Q: What does DFT (PBEsol) give for a neutral Au-on-Cu antisite (site 2 of 7) in AuCu14Al (Amm2) (48-atom cell)?
A: The average DOS within approximately ±0.4 eV of the Fermi level is 0.308 states/eV per atom.

Q: What does r2SCAN meta-GGA give for CaPd2Ag4 (I4/mmm)?
A: The average DOS within approximately ±0.4 eV of the Fermi level is 0.309 states/eV per atom.